Calculated properties

With r²SCAN on HSE06 geometries, we obtain for an interstitial hydrogen atom adjacent to titanium incorporated on the magnesium sublattice in periclase (magnesium monoxide) (charge 0, spin 1/2, about Cs symmetry, nucleus: Mg with 1 H at 1.84 Å and 6 O at 2.09 to 2.26 Å, 2.87 Å from the atom with the most spin, mean of 2 alike) (remark: the isotropic part lacks core polarization) an isotropic hyperfine constant a(²⁵Mg) of 0.51 MHz and a b(²⁵Mg) = (A∥ − a)/2 of -0.25 MHz.